{"compound": "monoclinic CuBr2 (copper dibromide)", "space_group": "C2/c", "method": "rev-vdW-DF2", "magnetic moment [μB/atom]": 0.00}
{"compound": "orthorhombic ReTcB4", "space_group": "Pmmn", "system": "compare: mixture", "method": "RPBE against the same mixture", "energy in RPBE above the mixture of its competing phases [meV per atom]": -3}
{"compound": "hexagonal LiCa2Os3", "space_group": "P63/mmc", "method": "DFT-r2SCAN", "formation energy [eV/atom]": 0.02}
{"compound": "Rb2ReF6", "space_group": "P-3m1", "method": "DFT-HSE06", "computed band gap [eV]": 4.13}
{"compound": "tetragonal KAlS2", "space_group": "I-42d", "method": "r²SCAN, harmonic", "lowest optical phonon at Γ (negative if imaginary) by r2SCAN [cm⁻¹]": 73, "highest phonon at Γ without the LO shift by r2SCAN [cm⁻¹]": 454, "lowest phonon among the waves that double the cell (negative if imaginary) by r2SCAN [cm⁻¹]": -39, "most imaginary phonon (negative, or 0 if there is none) by r2SCAN [cm⁻¹]": -39, "top of the phonon spectrum by r2SCAN [cm⁻¹]": 522}
{"compound": "monoclinic Sc2NiAs", "space_group": "P21/m", "method": "DFT-r2SCAN", "density [g/cm³]": 5.24, "energy above competing phases [meV/atom]": 63, "cohesive energy [eV/atom]": 4.86, "states at Fermi level [per eV per atom]": 0.68}
{"compound": "rhombohedral Cs3Cr2Br3Cl6", "space_group": "R3m", "method": "DFT-PBE", "magnetic moment [μB/atom]": 0.00}
{"compound": "monoclinic BiTh2O5", "space_group": "C2/m", "method": "DFT-PBE", "formation energy [eV/atom]": -3.04}
{"compound": "monoclinic Cs3Co2O5", "space_group": "P21/m", "method": "r²SCAN+U", "formation energy [eV/atom]": -1.38}
{"compound": "monoclinic MnPdF6", "space_group": "P21/c", "method": "r²SCAN+U", "magnetic moment [μB/atom]": 0.62}
{"compound": "hexagonal TaRu3", "space_group": "P63/mmc", "method": "DFT-PBE", "formation energy [eV/atom]": -0.18}
{"compound": "Rb2HgGeTe4", "space_group": "I-42m", "method": "DFT-HSE06", "computed band gap [eV]": 1.07}